Calculated properties

Q: What does HSE06 give for oxygen incorporated on the nitrogen sublattice paired with phosphorus incorporated on the silicon sublattice in beta-Si3N4 (space group P63/m, hexagonal) (charge -1, spin 1/2, on the N site with 3 Si at a mean 1.73 Å, about C1 symmetry, nucleus: P with 2 N at 1.74 to 1.76 Å, part of the defect and with the most spin) (remark: this charge is never the stable one)?
A: The Voronoi atomic spin population ρ is 0.576 electrons, the l = 0 projected spin population in the atom's PAW sphere is 0.022 electrons, the net p-electron spin within the atom's projector augmented-wave sphere is 0.355 electrons and the d-orbital spin population in the atom's PAW sphere is 0.012 electrons.

Q: What does r2SCAN+rVV10 give for the reaction Ru(dmbd)(CO)3 → Ru(dmbd)(CO)2* + CO* (Ru(dmbd)(CO)3 = tricarbonyl(2,3-dimethylbutadiene)ruthenium) at a full inhibitor layer of 3-hexyne (bound by hexyne → C6H9* + ½ H2; 2.7 per nm²) on bare Cu(111) (1.48 nm² cell)?
A: The Bader charge on the reacting Cu atom in the transition state is 0.17 e, the Bader charge on the reacting Ru atom in the transition state is 0.80 e and the Bader charge on the reacting C atom in the transition state is 1.14 e.

Task: estimate the r2SCAN result for Ca and Ta co-doped wurtzite AlN (8.33% and 4.17% of cation sites, respectively) (stress-free, one quasi-random Al42Ca4Ta2N48 cell).
Answer: static dielectric tensor component ε_11 = ε_22 at constant strain (3 ∥ c) 8.55 and static relative permittivity ε_r along c at constant strain 10.24

Task: estimate the LAK on r2SCAN geometries result for a Ga atom (bonded to 4 O; 3.52 Å from the defect) at an O vacancy holding one H (charge +1; as H on metal; the missing O was bonded to 3 In and 1 Ga; nearest metals Ga at 1.9 Å, In at 2.5 Å, In at 2.5 Å, In at 2.6 Å and Ga at 3.3 Å) in low-density non-crystalline InGaZnO4 (mass density 5.53 g/cm³) (remark: such values missed their lab check; a learned potential made the glass).
Answer: ⁷¹Ga quadrupolar coupling constant C_Q -18.2 MHz

Q: What does r2SCAN-D4//ωB97X-D3(BJ) give for gaseous HfCp2F2 (name: bis(cyclopentadienyl)difluorohafnium) (remark: not checked against measurements; more diffuse functions might bind the anion more; the ion is at best metastable)?
A: The VDE (anion) is 0.33 eV.

Task: estimate the ωB97M-V/SMD//B3LYP-D4 with 12 explicit outer waters result for aqueous C6H5NO2 (singlet, protonated at ring N; ligand, in any protonation state: picolinate).
Answer: mean IAO-derived total charge carried by the outer-shell waters -0.13 e

Q: What does ωB97X-D3(BJ) give for gaseous SnFCl3⁺ (doublet, cation of: trichlorofluorotin)?
A: The Sn-F internuclear distance is 1.858 Å, the center-to-ligand d_min(Sn–Cl) is 2.214 Å, the longest center-to-ligand Sn–Cl distance is 2.346 Å, the minimum bond angle θ(Cl–Sn–Cl) is 70 degrees, the largest ∠Cl–Sn–Cl is 119 degrees and the smallest angle between Sn–Cl and Sn–F bonds at the same Sn atom is 110 degrees.

Task: estimate the LAK + Landauer transport result for hcp Ru (10-19)[1-210] symmetric tilt boundary (remark: the same calculation in r2SCAN missed its lab check).
Answer: resistance-area product 0.718 fΩ m², average electron reflection coefficient 55.3 % and G/A (Landauer) 0.7699 ×10¹⁵ S/m²

Q: What does r2SCAN give for interfacial S at coincident Mo(110)/TiN(001) (most stable interstitial site, one solute atom per 0.84 nm², matched at 12:10 surface cells, rotated by 26.2°, TiN strained by -1.9% and -4.1%) (remark: not checked against measurements; an idealized interface, with no sites tried inside the TiN)?
A: The E_seg relative to a substitutional site in bulk Mo (negative if bound) is -3.48 eV.

Q: What does one-shot HSE06 on r2SCAN+rVV10 orbitals and geometries give for a slab model of the monoclinic Hf0.5Zr0.5O2 (110) surface (P21/c, free-standing, 7 cation layers) (Hf and Zr in alternate planes, bare) (remark: this method missed its lab check; the k-mesh can miss a band edge)?
A: The bulk-based ionization potential (IP) of the surface with higher E_vac is 7.02 eV and the bulk-referenced ionization potential on the side with the lower vacuum level is 6.87 eV.

Q: What does r2SCAN + Landauer transport give for O interstitial at the asymmetric Σ75 (3 -4 0)/(2 -11 10) grain boundary in fcc Rh (misorientation 52.2°) (site ranked 2 of 164 from the most stable by a learned potential, 0.92 solute atoms per nm²) (remark: this method missed its lab check on pure metals' clean boundaries; the solute changed the boundary's structure)?
A: The impurity-induced excess boundary resistance (resistance × area) is 0.012 fΩ m², the resistance-area product is 0.426 fΩ m², the mean electron reflectance with the (3 -4 0) grain as the incident side is 50.1 %, the mean electron reflectance with the (2 -11 10) grain as the incident side is 49.5 % and the G/A (Landauer) is 1.169 ×10¹⁵ S/m².

Q: What does r2SCAN on r2SCAN+rVV10 geometries give for a surface Ir atom (bonded to 9 Ir, and to O of the adsorbate; 1.2 Å below the adsorbate-free surface's top heavy atom; Ir-Ir 2.66 to 2.77 Å, Ir-adsorbate O 1.98 Å) beside reacted acetic acid (split into C2H3O (on Ir and O) and OH (on Ir)) on Ir(111), with a quarter layer of O in fcc hollows (2×2) (coverage 0.98 per nm²) (remark: other products may be lower)?
A: The initial-state Bader charge of Ir (no core hole) is 0.30 e and the Bader atomic charge q(Ir) in the core-hole final state, hole charge counted is 0.11 e.

Q: What does HSE06 ΔSCF on r2SCAN+rVV10 geometries give for a C atom (in C2H6Al; bonded to 3 H and Al; one of 2 alike) of reacted AlMe3 (split into C2H6AlCl (with Cl from the slab, with no bond to the surface) and CH3 (on Si)) on Si(111), with one Cl on each top Si atom (coverage 0.87 per nm²) (remark: not checked against measurements; other products may be lower)?
A: The C 1s CLS (reference: C bonded to 3 H and Al in TMAl gas) is -0.74 eV.

Q: What does HISS give for phosphorus incorporated on the oxygen sublattice in alpha-quartz SiO2 (space group P3221, trigonal) (net spin 1 μB at charge +2 and 2 μB at charge +1, in a metastable form at charge +1) (remark: it has rearranged away from the named sites; such values missed their lab check)?
A: The vertical PL energy, conduction band electron captured by the defect at q = +2 is 2.51 eV, the vertical optical ionization energy, electron to the conduction band, initial charge state +1 is 7.95 eV, the vertical photoluminescence energy for hole capture at charge +1 is 1.03 eV and the optical ionization energy (vertical) for hole detrapping from charge +2 is 6.47 eV.

Q: What does rev-vdW-DF2 on r2SCAN+rVV10 geometries give for the reaction Mg-O + H2O → Mg-OH + H-O of one molecule with one Mg-O bond in amorphous phase of MgSiO3 (at one 2.35 Å bond picked as typical, with the attacked Mg bonded to 6 O, and the leaving O to 1 Si and 3 Mg at angles of 79°, 113° and 126° to the bond) (remark: the same calculation in r2SCAN+rVV10 missed its lab check on reaction energies; a learned potential made the glass; other bonds change too; the search is unsure in glasses with a metal; the molecule falls apart with no barrier)?
A: The reaction energy ΔE referenced to the isolated molecule and the bare glass, negative if favorable is 0.61 eV.

Task: estimate the HSE06 on r2SCAN+rVV10 geometries result for the (11-20) 180° domain wall in wurtzite Al0.667Gd0.333N (the armchair inversion boundary, one random arrangement of 240 sites) (remark: not checked against measurements).
Answer: areal energy density of the domain wall 211 mJ/m² and mean DW migration barrier, planar wall, per step 184 mJ/m²